Computed values

| Compound | Space group | System | expt. | Theory | Result |
|---|---|---|---|---|---|
| Pb8Zr7NbO24 | Pm-3m, no. 221 | - | - | r²SCANh | D_calc 8.12 g/cm³ |
| BaCu2SnS4 | P3121, no. 152 | neutral Vac_Cu defect, μ_Cu at the Cu-rich limit | - | r2SCAN | E_form 0.55 eV |
| orthorhombic InS | Pnnm | - | density = 5.2 g/cm³ (orthorhombic, 298 K) | r²SCAN+rVV10 | D_calc 5.11 g/cm³; energy relative to competing phases -35 meV/atom; atomisation energy per atom 3.55 eV atom⁻¹ |
| Pb5Bi4 | C2/m, no. 12 | (2 0 -1)-oriented surface | - | r²SCAN+rVV10 | surface energy γ 0.39 J m⁻² |
| Sr2FeNbO6 | I4/m | - | - | r²SCAN+U | D_calc 5.57 g/cm³; energy relative to competing phases -41 meV/atom |
| thorite (ThSiO4) | - | - | density = 6630 kg/m³ (thorite) | r2SCAN | D_calc 6.65 g/cm³; energy relative to competing phases -19 meV/atom; atomisation energy per atom 7.29 eV atom⁻¹ |
| ordered CdTe0.2S0.8 | I-4m2, no. 119 | - | CdTe0.2S0.8 (alloy, wurtzite, P63mc): optical gap = 2.0 eV (film, direct allowed transition, optical transmission) | DD-r²SCANH with spin-orbit coupling | calculated band gap 1.59 eV |
| TcSi7O16 | P1 | - | - | HSE06 | calculated band gap 2.59 eV |
| Sc2SiTe | R-3m, no. 166 | (10-17)-oriented surface | - | r²SCAN+rVV10 | work function Φ 4.57 eV |
| Y2Ir6B | Fm-3m, no. 225 | (3 1 1)-oriented surface | - | r2SCAN | work function Φ 4.22 eV |
| La2Pd2In | P4/mbm, no. 127 | - | - | r²SCAN+rVV10 | G 28 GPa; E-modulus 76 GPa |
| Mg2Ir5GaB2 | P4/mbm, no. 127 | - | - | r2SCAN | volume per atom 12.9 A^3/atom |